DFT results

1. Cs$_{4}$OBr$_{2}$ (space group I4/mmm, tetragonal): r2SCAN+rVV10 CBM effective mass 0.43 m0
2. Ac$_{6}$UO$_{12}$ (space group R$\bar{3}$, rhombohedral): r2SCAN m*$_{DOS}$ (electrons) 25 m0, effective density of states at the conduction band edge at 300 K 3.1e+21 cm^-3, energy separation between the two lowest conduction bands 0.69 eV, hole eff. mass 6.4 m0, hole density-of-states effective mass 18 m0, VB effective density of states at 300 K 1.9e+21 cm^-3
3. Ca$_{2}$YPt$_{3}$ (space group Cmmm, orthorhombic): r2SCAN (remark: metallic, and in good metals electrons carry most of the heat) B/G ratio 2.36, compressional wave velocity 3.65 km s⁻¹, transverse elastic wave velocity v$_{t}$ 1.90 km s⁻¹, Debye-averaged speed of sound 2.12 km s⁻¹, θ$_{Debye}$ 229 K, κ$_{L}$,min 0.54 W/mK
4. Cs$_{2}$Ce$_{2}$PaS$_{6}$ (space group C2/m, monoclinic): r2SCAN+rVV10 ⟨V$_{Bader}$⟩(Cs) 38.5 Å³, ⟨V$_{Bader}$⟩(Ce) 20.8 Å³, ⟨V$_{Bader}$⟩(Pa) 20.4 Å³, ⟨V$_{Bader}$⟩(S) 34.7 Å³
5. ThPt$_{2}$ (space group I4/mmm, tetragonal): r2SCAN (remark: metallic, and in good metals electrons carry most of the heat) B/G ratio 2.40, compressional wave velocity 3.89 km s⁻¹, transverse elastic wave velocity v$_{t}$ 2.02 km s⁻¹, Debye-averaged speed of sound 2.26 km s⁻¹, θ$_{Debye}$ 243 K, κ$_{L}$,min 0.58 W/mK
6. Sr7O(BO3)4 (space group C2/c): r2SCAN formation energy from the elements -3.04 eV atom⁻¹
7. CeSe4Br6 (space group P-1): r2SCAN+rVV10 ⟨q$_{Bader}$⟩(Ce) 2.04 e, ⟨q$_{Bader}$⟩(Se) 0.27 e, ⟨q$_{Bader}$⟩(Br) -0.52 e
8. HgP$_{2}$ (space group P6$_{3}$/mmc, hexagonal): r2SCAN+rVV10 electron effective mass in the ab plane 0.21 m0, m$_{e}$*[001] 0.27 m0
9. Sr$_{4}$Pd$_{4}$Si$_{3}$ (space group C2/c, monoclinic): r2SCAN ω$_{p}$ 2.23 eV, root mean square (RMS) electron velocity on the Fermi surface 3.30 ×10⁵ m/s, ρ$_{0}$ × λ 35.9 ×10⁻¹⁶ Ω m², lowest free-carrier plasma energy 1.80 eV, largest intraband plasma frequency 2.90 eV, ρλ along the most favorable axis 23.3 ×10⁻¹⁶ Ω m²
10. CaLa2Rh4Sn3 (space group P-4m2): r2SCAN (ρλ)_max (worst transport axis) 35.0 ×10⁻¹⁶ Ω m²
11. Rb$_{3}$Y$_{2}$BiSe$_{6}$ (space group C2/m, monoclinic): r2SCAN+rVV10 ⟨V$_{Bader}$⟩(Rb) 28.2 Å³, ⟨V$_{Bader}$⟩(Y) 15.5 Å³, ⟨V$_{Bader}$⟩(Bi) 23.8 Å³, ⟨V$_{Bader}$⟩(Se) 38.1 Å³
12. TiCrGe (space group P$\bar{6}$2m, hexagonal): r2SCAN shortest Cr–Ge bond length 2.44 Å, shortest Ti–Ge bond length 2.68 Å
13. TiTa5W4 (space group P4/mmm): r2SCAN normalized volume derivative of the magnetic moment, (V/M)(dM/dV) 5.21, bulk modulus 223 GPa
14. La$_{3}$Ag$_{2}$Al$_{9}$ (space group Immm, orthorhombic): r2SCAN lightness in the CIE L*a*b* color space 82, a* coordinate in CIELAB color space -1, CIE b* 1, CIELAB chroma C* 1
15. FeV2S4 (space group C2/m): HSE06 conduction-band effective mass along the lightest axis 0.89 m0, m$_{e}$* (heaviest direction) 7.0 m0, m*$_{DOS}$ (electrons) 3.4 m0, effective density of states at the conduction band edge at 300 K 1.6e+20 cm^-3, hole eff. mass 1.5 m0, minimum hole effective mass over all directions 0.83 m0
16. SrPdPtBi2 (space group P21/m): r2SCAN+rVV10 ω$_{p}$ 3.84 eV, root mean square (RMS) electron velocity on the Fermi surface 5.76 ×10⁵ m/s, ρ$_{0}$ × λ 20.6 ×10⁻¹⁶ Ω m², lowest free-carrier plasma energy 2.95 eV, largest intraband plasma frequency 4.27 eV, ρλ along the most favorable axis 16.6 ×10⁻¹⁶ Ω m²